Task: estimate the PBEsol + Landauer transport result for the L12 Al3Sc(111) / MnP-type NiSi(010) junction (listed from the bottom up, strained by up to 1.9%, each crystal's close-packed rows turned from the last one's by 14°) (remark: the same calculation in r2SCAN missed its lab check on sharp joins of pure metals; an idealized interface).
Answer: specific resistance 1.70 fΩ m², ⟨R⟩ for electrons incident from the bottom Al₃Sc 48.3 %, mean electron reflection probability, upper NiSi side 49.4 % and Landauer G/A 0.2878 ×10¹⁵ S/m²

Task: estimate the r²SCAN ΔSCF on HSE06 geometries result for a Si atom (bonded to 4 O at 1.53 to 1.69 Å; 1.5 Å from the defect's centre; 3.7 Å into the amorphous SiO2 from the interface at the Si face (0001) of 4H-SiC) at an O dangling bond (backed by one Si) (charge -1; 3.4 Å into the amorphous SiO2 from the interface at the Si face (0001) of 4H-SiC) in a stack of 4H-SiC/SiO₂ heterostructure formed on the polar faces (remark: atoms' shifts narrowly missed their lab check; one small model of the interface; the frozen core made Si's shifts 12% too large in test molecules).
Answer: Si 2p chemical shift relative to the same atom in the absence of the defect -2.40 eV

Q: What does DFT-HSE06 give for interstitial Ru in monoclinic HfO2 (space group P21/c) (charge -1, spin 1/2, about C1 symmetry, nucleus: Hf with 7 O at 2.04 to 2.24 Å, 4.48 Å from the atom with the most spin) (remark: this charge is never the stable one)?
A: The spin density integrated over the atom's Voronoi cell is 0.013 electrons, the spin-up minus spin-down s occupation in the atom's PAW sphere is 0.001 electrons, the net p-electron spin within the atom's projector augmented-wave sphere is 0.001 electrons and the d contribution to the site's PAW-sphere spin magnetisation is 0.012 electrons.

Q: What does B2GP-PLYP-D3(BJ)//ωB97X-D3(BJ) give for gas-phase dissociative attachment (e + Sb(OH)₂ → OH⁻ + Sb(OH)) (remark: not checked against measurements)?
A: The thermochemical threshold E_th(0 K) is 1.64 eV.

Q: What does B2GP-PLYP-D3(BJ)//ωB97X-D3(BJ) give for the gas-phase ion-pair formation e⁻ + Mo(OMe)4 → Mo(OMe)3⁺ + OCH3⁻ + e⁻ (remark: not checked against measurements; a ground state's spin is unsure)?
A: The thermochemical threshold E_th(0 K) is 8.00 eV.

Q: What does B3LYP-D4/C-PCM give for the first intermediate in the aqueous cleavage of the Si-O bond of Si(OH)2F-OSiH3 (a cluster model of SiO2) by HF with H3O⁺ (3 further explicit waters, etchant at 1 mol/L, its parts already together, associative path; at this point: adduct)?
A: The r(Si–O_leaving) is 1.652 Å.

Q: What does DFT-PBEsol give for perovskite BaTiO3 ((110) film at +2% biaxial strain, space group Cm, pseudocubic axes a ≤ b) (remark: not checked against measurements)?
A: The mean polar displacement Δ_Ti along a is 0.119 Å, the mean Ti polar displacement ⟨u_b⟩ is 0.120 Å and the average Ti polar off-centering along c is 0.153 Å.

Q: What does harmonic transition-state theory on r²SCAN+rVV10//rev-vdW-DF2 give for SiF₂CH₃ dissociation into CH₃ and SiF₂ on the Si-terminated (011) surface of MnP-type RhSi (lattice axes b < a < c) (remark: the same calculation in rev-vdW-DF2 missed its lab check on barriers)?
A: The log10 of the rate constant of the forward reaction in s⁻¹ at 200 °C is 6.6, the log10 of the rate constant of the forward reaction in s⁻¹ at 300 °C is 7.6, the log10 of the rate constant of the forward reaction in s⁻¹ at 400 °C is 8.3 and the lg(k_rev/s⁻¹) at 300 °C, site-normalised, unit coverages is 3.2.

Task: estimate the DFT-r2SCAN result for an O atom (bonded to 5 In; to 4 In without the defect; 2.51 Å from the defect) at an O vacancy holding one H (charge +1; as H on metal; the missing O was bonded to 4 In; nearest metals In at 1.8 Å, In at 2.6 Å, In at 2.6 Å, In at 3.6 Å and In at 3.6 Å) in amorphous In2O3 (remark: such values missed their lab check; a learned potential made the glass; includes a lasting rearrangement of the glass).
Answer: ¹⁷O QCC (C_Q) 2.83 MHz and quadrupolar asymmetry parameter η_Q 0.78

Task: estimate the harmonic transition-state theory on rev-vdW-DF2 result for the reaction SiH4* → SiH3* + H* on Mo(110) precovered with 8.0 O per nm² (1.12 nm² cell) (remark: this method missed its lab check on clean surfaces' barriers; the layer rearranges into a higher form than its reference, and a lower one may exist).
Answer: log10 of the probability of reaction per impinging gas molecule at 300 °C, provided the layer does not block it 0.0

Q: What does optB88-vdW//rev-vdW-DF2 give for CH2NH2 adsorbed on Al/Co-terminated CoAl(110) (remark: the same calculation in rev-vdW-DF2 missed its lab check)?
A: The ΔE_form with CH₄, NH₃ and H₂ gases as the energy reference is 0.54 eV.

Q: What does PBEsol (partly with r²SCAN force constants) + T-matrix and Boltzmann transport give for N on O's site in wurtzite ZnO (space group P63mc) (charge -1, no free-carrier scattering, 1e20 defects/cm³) (remark: the same calculation in r2SCAN missed its lab check on dopants that give free carriers; the defect's scattering is probably a little low)?
A: The average inverse relaxation time for phonon-defect scattering at 1.5 THz (force-constant change ΔK only) is 0.27 ns⁻¹, the average inverse relaxation time for phonon-defect scattering at 2 THz (force-constant change ΔK only) is 0.76 ns⁻¹, the average inverse relaxation time for phonon-defect scattering at 3 THz (force-constant change ΔK only) is 9.6 ns⁻¹ and the average inverse relaxation time for phonon-defect scattering at 4 THz (force-constant change ΔK only) is 6.9 ns⁻¹.

Task: estimate the B2GP-PLYP-D3(BJ)//ωB97X-D3(BJ) result for gaseous VCl3(SH) (name: trichloro(sulfanyl)vanadium) (remark: not checked against measurements).
Answer: IP_vert 8.24 eV, IP_ad 8.24 eV, EA_v 2.79 eV, adiabatic EA 3.30 eV and E(neutral) − E(anion) at the anion's equilibrium geometry 3.65 eV

Task: estimate the r²SCAN+rVV10 on rescaled rev-vdW-DF2 geometries result for the Si-terminated CoSi₂(111) surface with one Si atom at 4.5 Å depth replaced by C (remark: the same calculation in rev-vdW-DF2 missed its lab check on pure metals; the thin clean slab is slightly more stable with its upper planes slid; a whole plane shifted sideways, so it may depend on the slab's size; in this small cell a structure with slid planes lies lower; reference state: a whole plane shifted sideways, so it may depend on the slab's size).
Answer: energy of segregation from the corresponding site 6.1 Å deep to this site (negative if favorable) -0.12 eV

Q: What does DD-RSH-CAM give for Be on the Ti site in rutile TiO₂?
A: The transition level ε(2+/+) measured from the VBM is 1.36 eV, the transition level ε(2+/+) measured down from the CBM is 2.72 eV, the transition level ε(+/2-) measured from the VBM is 1.42 eV and the transition level ε(+/2-) measured down from the CBM is 2.65 eV.

Q: What does ωB97M-V//ωB97X-D3(BJ) give for the gas-phase dissociation MoCp2Me⁻ → MoCpMe⁻ + Cp (remark: not checked against measurements)?
A: The D(0 K) is 4.33 eV.